Calculated properties

The reaction Zr-O + HCl → Zr-Cl + H-O of one molecule with one Zr-O bond in Zr2Al2O7 in the amorphous state (for one 2.06 Å bond chosen for a low-energy transition state, attacked Zr bonded to 7 O, leaving O bonded to 1 Al and 2 Zr at 101° and 137° to that bond) was studied in r2SCAN+rVV10 (remark: this method missed its lab check on reaction energies; a learned potential made the glass; other bonds change too; the search is unsure in glasses with a metal; the molecule falls apart with no barrier; the attacked bond doesn't fully break), where its Δ_rE relative to the infinitely separated molecule and glass, negative if exoergic equals -0.15 eV.

the reaction Al(CH3CH(CH2)CH3)3* → Al(CH3CH(CH2)CH3)2* + CH3CH(CH2)CH3* on Al-terminated Ni2Al3(10-11) was studied in optB88-vdW//rev-vdW-DF2 (remark: this method puts whole depositions too far uphill), where its ΔE of reaction with adsorbates at infinite separation equals -0.84 eV.

SiClN(CH3)2(ads) → N(CH3)2(ads) + SiCl(ads) on ScSi(010) (Sc/Si termination, cell axes c < a < b) was studied in optB88-vdW//rev-vdW-DF2 (remark: not checked against measurements; a bond is so stretched that an adsorbate may be little more than its pieces), where its ΔE of reaction with adsorbates at infinite separation equals -0.91 eV.

Co(tmeda)Cl2* + SiCl3* -> Co(tmeda)Cl* + SiCl4* on the Si-terminated (111) surface of CoSi2 (tmeda: tetramethylethylenediamine) was studied in optB88-vdW//rev-vdW-DF2 (remark: this method puts whole depositions too far uphill), where its ΔE of reaction with adsorbates at infinite separation equals 0.35 eV.

Within r2SCAN+rVV10//rev-vdW-DF2, the reaction AlHI2* → AlI2* + H* on Al/Cu-terminated η2-CuAl(001) (axes b < c < a) (remark: this method puts whole depositions too far uphill) is found to have a ΔE of reaction with adsorbates at infinite separation of 0.21 eV.

HCO* → CH* + O* on the Si-terminated Mo5Si3(110) surface was studied in r2SCAN+rVV10//rev-vdW-DF2 (remark: not checked against measurements), where its ΔE of reaction with adsorbates at infinite separation equals -1.59 eV.

Within RPBE//rev-vdW-DF2, the reaction Al(CH3)3* → Al(CH3)2* + CH3* on Al-terminated γ-TiAl(110) precovered with 3.7 CH3CH(CH3)O per nm² (1.37 nm² cell) (remark: this method puts whole depositions too far uphill; an adsorbed state may be short-lived; it may split as it lands; the layer rearranges into a higher form than its reference, and a lower one may exist; the search may have missed a lower arrangement of the layer) is found to have a ΔE of reaction with adsorbates at infinite separation of 0.29 eV.

Within RPBE//r2SCAN+rVV10, the reaction N-H* + SiH3(NiPr2) → N-SiH3* + HNiPr2 (first ligand exchange) on amorphous Si3N4 with 4.3 NH2 and 4.3 NH per nm² (1.16 nm² cell) (remark: not checked against measurements; its edge-sharing tetrahedra may be unusually reactive; one patch of a glass that a learned potential made) is found to have a reaction energy from separated reactants to separated products of -0.41 eV, a ΔE (separated reactants → adsorbed products, before desorption) of 0.08 eV and a gaseous product desorption energy of -0.50 eV.

The ligand transfer F* + SnCl4 → Cl* + SnFCl3, which hands Cl to a top Zr atom (originally bonded to 5 F and 3 O) on m-ZrO2(-111) fluorinated to 18.0 F per nm² (1.33 nm^2 surface supercell) was studied in rev-vdW-DF2//r2SCAN+rVV10 (remark: not checked against measurements; the ligand ends on another atom; the starting site has a lower form; the surface is metastable, as it has a lower form), where its reaction energy from the separated reactants to the separated products equals 0.65 eV and its E_des of the gaseous product equals 0.31 eV.

the elementary step CH3CH2CH2C* → CH3CH2CHC* + H* on the Si-terminated (210) surface of HfSi (cell with b < c < a) was studied in RPBE//rev-vdW-DF2 (remark: not checked against measurements), where its ΔE of reaction with adsorbates at infinite separation equals 0.32 eV.

The reaction Al-O + CH3OH → Al-OCH3 + H-O of one molecule with one Al-O bond in LaAlO3 in the amorphous state (one representative site: d(Al–O) = 1.72 Å, attacked Al neighbors 4 O, leaving O neighbors 1 Al + 2 La, ∠Al–O–X = 127°, 127° from this bond) was studied in r2SCAN+rVV10 (remark: this method missed its lab check on reaction energies; a learned potential made the glass; other bonds change too; the search is unsure in glasses with a metal; the molecule splits at another bond first; the attacked bond doesn't fully break), where its Δ_rE relative to the infinitely separated molecule and glass, negative if exoergic equals 1.98 eV.

The reaction O-H* + O-B(OH)2* → (O)2B(OH)* + H2O (condensation; following O-H* + BCl3 → O-BCl2* + HCl and then O-BCl2* + H2O → O-BCl(OH)* + HCl and then O-BCl(OH)* + H2O → O-B(OH)2* + HCl; the grafted B is bonded to one O of the surface) on amorphous SiO2 with 4.1 OH per nm² (1.45 nm² cell) was studied in RPBE//r2SCAN+rVV10 (remark: not checked against measurements; one patch of a glass that a learned potential made), where its energy change of reaction, final state = separated products equals -0.15 eV, its ΔE_rxn (separated products, best site found) equals -0.15 eV, its reaction energy to the adsorbed products, before desorption equals -0.15 eV and its product desorption energy equals 0.00 eV.